With r2SCAN, we obtain for Cu3SrP2 in C2/m, no. 12 (remark: metallic, and in good metals electrons carry most of the heat) a B/G ratio of 1.43, a P-wave velocity VP of 4.71 km/s, a transverse elastic wave velocity vt of 2.84 km/s, an average sound speed v_avg of 3.14 km/s, a Debye characteristic temperature of 370 K and a minimum phonon thermal conductivity of 0.91 W/mK.
With r²SCAN+rVV10, we obtain for PdAg2K3Cl9 in P-3m1, no. 164 an E_f of -1.36 eV atom⁻¹.
Calculations on V2Zn4O9 in P2_1, no. 4 with r2SCAN yield a VB1–VB2 splitting of 0.00 eV.
With r2SCAN, we obtain for RuSc2BiO8 in Cmmm, no. 65 an absolute value of eQV_zz/h at the scandium nucleus of 7.67 MHz, a highest pure quadrupole resonance frequency of scandium of 1.51 MHz, a principal EFG component Vzz at the Ru site of -17.2 ×10²¹ V/m², a η of the EFG at Ru of 0.13, an absolute value of eQV_zz/h at the ruthenium nucleus of 192 MHz and a highest pure quadrupole resonance frequency of ruthenium of 57.3 MHz.
Calculations on U2Tl3KTe6 in C2/m, no. 12 with r²SCAN+rVV10 yield a density-of-states mass of conduction electrons of 7.5 mₑ, a conduction-band effective DOS at 300 K of 5.2e+20 per cm³, a splitting between the lowest CB and the next like-spin CB of 0.25 eV, a mh* of 2.2 mₑ, a valence-band density-of-states effective mass of 3.7 mₑ and an effective density of states for holes at T = 300 K of 1.8e+20 per cm³.
With r2SCAN, we obtain for Sn2Gd in Cmcm, no. 63 an E_f of -0.61 eV atom⁻¹.
Calculations on BiCa5 in Cmmm, no. 65 with r2SCAN yield an average QTAIM charge of Bi of -2.31 e.
Calculations on Al2Zn4Ag in R-3m, no. 166 with r2SCAN yield a density ρ of 6.30 g/cc.
With r2SCAN, we obtain for Ir9CoV2 in P4/mmm, no. 123 a largest magnetic moment from the spin density integrated over an atomic sphere of 2.12 μB.
Calculations on Nb2Cr2BaO11 in C2, no. 5 with r²SCAN+U yield a dNN(Cr–O) of 1.63 Å, a dNN(Nb–O) of 1.84 Å and a dNN(Ba–O) of 2.77 Å.
Calculations on Zn5Cu in Amm2, no. 38 with r2SCAN yield an unscreened Drude plasma energy of 8.26 eV, a lowest bare plasma energy over all polarisations of 8.16 eV, a lowest plasmon frequency of 12.42 eV, a −Re(ε)/Im(ε) at a wavelength of 633 nm of 0.07, a total solar absorptance of an opaque surface of 27 % and a visible light transmittance of a 10 nm film of 9 %.
With GW (G0W0@r²SCAN), we obtain for strontium thiocyanate in C2/c, no. 15 a computed band-gap energy of 6.59 eV.
Calculations on Sn3AgBa2 in Fmmm, no. 69 with r2SCAN yield a R at λ = 450 nm of 41 %, a R at λ = 550 nm of 47 %, a R at λ = 633 nm of 48 % and a R at λ = 650 nm of 47 %.
Calculations on CdSrOSe in P6_3mc, no. 186 with r²SCAN shifted to the HSE06 gap yield a long-wavelength refractive index of 2.19, an optical permittivity ε_opt of 4.79, a real part of the complex refractive index at 589 nm of 2.33, an optical anisotropy Δn in the long-wavelength limit of 0.070, an optical birefringence at 589 nm of 0.113 and a photon energy hν at the 1 per micron onset of direct absorption of 2.48 eV.
With r2SCAN, we obtain for Pt5VGe in P4/mmm, no. 123 a V-projected spin moment magnitude from a calculation with spin-orbit coupling of 1.51 μB and a total spin magnetic moment with spin-orbit coupling of 1.40 μB per formula unit.
With HSE06, we obtain for Ca2Cr2O7 in C2/m a computed minimum vertical gap between the valence and conduction bands of 2.19 eV.